When the (001) surface of Sn4As3Se (space group I4/mmm) is calculated with PBEsol, the surface energy is 0.39 J/m2.
We ran r²SCAN on the (10-11) surface of TlAlO3 (space group P63/mmc) and found that its surface energy is 0.89 J/m2.
When a (021) slab of Hg4SiSe6 (space group C222, No. 21) is calculated with r²SCAN+rVV10, the surface energy is 0.29 J/m2.
We ran r²SCAN on a (110) slab of LuOF (space group F-43m, No. 216) and found that its surface energy is 1.02 J/m2.